First-principles data

With DFT-HSE06, we obtain for a neutral S vacancy (next to 6 Sc) in Sc2ZrS3 (P63/mmc) (36-atom cell, from the pure elements) (remark: doubtful: it includes the strain energy of another functional's geometry) a ΔEf of 3.90 eV. Calculations on an Ag-for-Zn substitution in monoclinic LaPt₂Zn₂ (No. 10) (1-in-12 replacement) with mBEEF yield a DOS near EF (about ±0.4 eV) of 0.446 states/eV per atom. With DFT-r2SCAN, we obtain for triclinic AgGeSiP₃ (No. 1) a cell volume per atom of 20.1 Å³/atom. With DFT-r2SCAN, we obtain for the (100) surface of Rb2PBr5 (I4mm) (19.3 Å film) a theoretical lowest direct bandgap of 2.547 eV.